First-principles data

Q: What does WC give for the (0 1 0) Ge5S2SeTe2 surface in Cm (4.0 Å film)?
A: The CBM depth below vacuum is 4.04 eV.

Q: What does r2SCAN meta-GGA give for the (1 0 0) InGa4P2As3 surface in I-4m2 (8.0 Å film)?
A: The CBM depth below vacuum is 3.95 eV.

Q: What does DFT-LDA give for the (1 1 0) NaTaN2 surface in I-42d (7.5 Å film)?
A: The CBM depth below vacuum is 3.26 eV.

Task: estimate the r²SCAN+D3(BJ) result for a 2D sheet of BaSe2O5 in C2/c (2 layers).
Answer: CBM depth below vacuum 2.85 eV

Task: estimate the GGA-PBEsol result for the (0 1 0) ScPb2BiO6 surface in P21/c (11.7 Å film).
Answer: CBM depth below vacuum 4.91 eV

Q: What does SCAN give for the (1 1 0) Cs2KIrH6 surface in Fm-3m (12.4 Å film)?
A: The CBM depth below vacuum is 1.16 eV.

Task: estimate the MS1 result for the (11-20) Pb2CdSeTe2 surface in P3m1 (6.6 Å film).
Answer: CBM depth below vacuum 4.15 eV

Q: What does HSE06+D3 give for a sheet of Ca2CdI6 in P-31m (1 layer)?
A: The CBM depth below vacuum is 3.39 eV.

Task: estimate the optB86b-vdW result for the (0 1 0) ZnTiO3 surface in P-1 (9.7 Å film).
Answer: CBM depth below vacuum 4.02 eV

Task: estimate the HISS result for neutral antisite Mo on the W sublattice in a sheet of WMoSeTe3 (36-atom cell) (remark: doubtful).
Answer: CBM depth below vacuum 3.96 eV

Task: estimate the HSE06 hybrid DFT result for the (10-10) Cd3SSe2 surface in P63mc (3.7 Å film).
Answer: CBM depth below vacuum 3.48 eV

Task: estimate the N12 result for a 2D sheet of Ac2SiBr2.
Answer: CBM depth below vacuum 4.00 eV